DFT results

Task: estimate the PW6B95-D3(BJ)//ωB97X-D3(BJ) result for the reactant complex of the gas-phase reaction SiCl3(CH2CH2CH3) + HOSiH2OSiH2OH → SiCl2(CH2CH2CH3)(OSiH2OSiH2OH) + HCl (singlet; path: proton relay through the neighboring OH; second reactant: a molecular model of a pair of neighbouring silanols; surface modeled: silica) (remark: not checked against measurements).
Answer: relative enthalpy ΔH at 298 K (isolated reactants taken as zero) -29.4 kJ/mol

Q: What does r2SCAN-D4//ωB97X-D3(BJ) give for the MoCl4···HN(CH3)2 reactant complex on the gas-phase protonolysis pathway to Mo(N(CH3)2)Cl3 + HCl (triplet) (remark: not checked against measurements)?
A: The relative enthalpy ΔH at 298 K (isolated reactants taken as zero) is -113.6 kJ/mol.

Q: What does r2SCAN-D4//ωB97X-D3(BJ) give for the product-side complex on the gas-phase ligand-exchange pathway from IrCl(CO)3 + BH3 to IrH(CO)3 + BH2Cl (singlet) (remark: not checked against measurements)?
A: The relative enthalpy ΔH at 298 K (isolated reactants taken as zero) is -107.8 kJ/mol.

Q: What does PBE0-D3(BJ)//ωB97X-D3(BJ) give for the IrF6···N2H4 precursor complex on the gas-phase protolysis pathway to Ir(NH2NH)F5 + HF (quartet) (remark: not checked against measurements; strong spin-orbit coupling is left out)?
A: The relative enthalpy ΔH at 298 K (isolated reactants taken as zero) is -202.4 kJ/mol.

Task: estimate the r2SCAN-D4//ωB97X-D3(BJ) result for a ligand-exchange intermediate for Nb(CH3)3Cl2(g) + AlH3(g) → NbH(CH3)3Cl(g) + AlH2Cl(g) (singlet, with both the old and the new bonds) (remark: not checked against measurements).
Answer: relative enthalpy ΔH at 298 K (isolated reactants taken as zero) -104.9 kJ/mol

Q: What does r2SCAN-D4//ωB97X-D3(BJ) give for a ligand-exchange intermediate for HfF4(g) + Al(C2H5)3(g) → Hf(C2H5)F3(g) + Al(C2H5)2F(g) (singlet, with both the old and the new bonds) (remark: not checked against measurements)?
A: The relative enthalpy ΔH at 298 K (isolated reactants taken as zero) is -107.7 kJ/mol.

Task: estimate the PW6B95-D3(BJ)//ωB97X-D3(BJ) result for the reactant complex of the gas-phase ligand exchange Al(CH3)2Cl + AlH3 → AlH(CH3)Cl + AlH2(CH3) (singlet) (remark: not checked against measurements).
Answer: relative enthalpy ΔH at 298 K (isolated reactants taken as zero) -137.5 kJ/mol

Task: estimate the PW6B95-D3(BJ)//ωB97X-D3(BJ) result for the reactant complex of the gas-phase reaction Ru(EtCp)(dmpd) + Si(OH)4 → Ru(OSi(OH)3)(EtCp) + Hdmpd (singlet; second reactant: a molecular model of a silanol, in a model with no Si-H; surface modeled: silica; Hdmpd: 2,4-dimethyl-1,3-pentadiene, dmpd: 2,4-dimethylpentadienyl) (remark: not checked against measurements).
Answer: relative enthalpy ΔH at 298 K (isolated reactants taken as zero) -39.6 kJ/mol